First-principles data

formula & space group & functional & calculated band gap [eV] \\
\hline
monoclinic C₄H₃KN₂O₄ & C2/c & DFT-HSE06 & 4.1 \\